| Formula | Case | Theory | Remark | Result |
|---|---|---|---|---|
| non-crystalline InGaZnO4 | In atom (bonded to 6 O; 2.80 Å from the defect) at interstitial H (charge +1; as a hydroxyl; nearest metals Zn at 2.3 Å, Zn at 2.3 Å, Zn at 2.6 Å, Zn at 2.6 Å and In at 2.8 Å) | LAK on r2SCAN geometries | such values missed their lab check, which had only other elements; a learned potential made the glass | C_Q (e²qQ/h) of ¹¹⁵In -141 MHz |
| a-In–Ga–Zn–O with cation ratio In:Ga:Zn = 5:1:6 | In atom (bonded to 5 O; 3.55 Å from the defect) at an O vacancy holding two H (charge 0; as two H on metals; the missing O was bonded to 1 In, 1 Ga and 1 Zn; nearest metals Zn at 1.9 Å, Ga at 1.9 Å, In at 2.3 Å, Zn at 3.4 Å and Zn at 3.5 Å) | HSE06 on r2SCAN geometries | such values missed their lab check, which had only other elements; a learned potential made the glass | C_Q (e²qQ/h) of ¹¹⁵In 137 MHz |
| amorphous In-Ga oxide (In:Ga = 3:1) | In atom (bonded to 6 O at 2.04 to 2.29 Å), defect-free, quenched sample 1 | HSE06 on r2SCAN geometries | such values missed their lab check, which had only other elements; a learned potential made the glass | C_Q (e²qQ/h) of ¹¹⁵In -218 MHz |
| a-In–Ga–Zn–O with cation ratio In:Ga:Zn = 4:2:3 | In atom (bonded to 5 O at 2.11 to 2.19 Å), defect-free, quenched sample 5 | r2SCAN | such values missed their lab check, which had only other elements; a learned potential made the glass | C_Q (e²qQ/h) of ¹¹⁵In 194 MHz; quadrupolar asymmetry 0.63 |
| a-In–Ga–Zn–O with cation ratio In:Ga:Zn = 4:1:1 | In atom (bonded to 6 O at 2.09 to 2.35 Å), defect-free, quenched sample 3 | r2SCAN | such values missed their lab check, which had only other elements; a learned potential made the glass | C_Q (e²qQ/h) of ¹¹⁵In -253 MHz; quadrupolar asymmetry 0.42 |
| amorphous In-Zn-O with In:Zn = 2:1 | In atom (bonded to 5 O; 3.51 Å from the defect) at an O vacancy (charge +2; the missing O was bonded to 3 In; nearest metals In at 2.1 Å, In at 2.6 Å, In at 3.4 Å, In at 3.5 Å and In at 3.5 Å) | HSE06 on r2SCAN geometries | such values missed their lab check, which had only other elements; a learned potential made the glass | C_Q (e²qQ/h) of ¹¹⁵In 194 MHz |
| non-crystalline In2O3 | In atom (bonded to 4 O; to 5 O without the defect; 2.58 Å from the defect) at an O vacancy (charge 0; the missing O was bonded to 4 In; nearest metals In at 1.8 Å, In at 2.0 Å, In at 2.6 Å, In at 3.0 Å and In at 3.7 Å) | HSE06 on r2SCAN geometries | such values missed their lab check, which had only other elements; a learned potential made the glass; it may ionize in a larger cell | C_Q (e²qQ/h) of ¹¹⁵In 302 MHz |
| a-In–Ga–Zn–O with cation ratio In:Ga:Zn = 3:1:1 | In atom (bonded to 6 O; to 5 O without the defect; 3.31 Å from the defect) at an O vacancy (charge +2; the missing O was bonded to 3 In and 1 Ga; nearest metals Ga at 2.1 Å, In at 2.5 Å, In at 2.5 Å, In at 2.7 Å and In at 3.3 Å) | LAK on r2SCAN geometries | such values missed their lab check, which had only other elements; a learned potential made the glass | C_Q (e²qQ/h) of ¹¹⁵In 256 MHz |